With PET-MAD-S 1.6 (machine-learned potential), we obtain for wurtzite CdS (space group #186) an E_form of -0.83 eV/atom. As measured, CdS (P63mc) has a formation enthalpy of -161.92 kJ/mol (298 K).
Calculations on rhombohedral Sn2Si3C2Ge3 (space group #160) with PET-MAD-S 1.6 (machine-learned potential) yield an E_form of 0.46 eV/atom.